LiZnSi (space group F-43m) by PBEsol → magnetic moment 0.0 Bohr magnetons per atom